Computed values

| compound | system | theory | remark | passivation reaction energy (negative if exothermic) exchanging atoms with orthorhombic S8 and N2 molecules (Fermi level at mid-gap of Al0.25Ga0.75N) [eV] |
|---|---|---|---|---|
| •N≡Ga3 dangling bond with the N replaced by S, near the interface of SiO2 on polar-face Al0.25Ga0.75N | 1.1 Å from the SiO2/N-face Al0.25Ga0.75N(000-1) interface (interface 2), on the Al0.25Ga0.75N side | r2SCAN | one site in one model; not checked against measurements | -0.76 |